Q: What does HSE06 give for CoPt4Ni (P4/mmm) (+1.5% uniaxial strain along [100])?
A: The calculated band gap is 0.00 eV.

Task: estimate the B3LYP result for ilmenite NiTiO3 (R-3) (-1% uniaxial strain along [0001]) (remark: not the ground state).
Answer: lowest optical phonon at the zone centre (negative if imaginary) 185.5 cm⁻¹

Task: estimate the SevenNet-l3i5 (machine-learned potential) result for ZrRuRhGa (F-43m).
Answer: bulk modulus 201 GPa

Task: estimate the HSE06 result for PdY (Cmcm).
Answer: volume 22.4 Å³ per atom